Computed values

crystal  symmetry  theory  average volume per atom [Å3/atom]
NiFe₃Zr₂  P6₃/mmc, #194  r²SCAN  14.6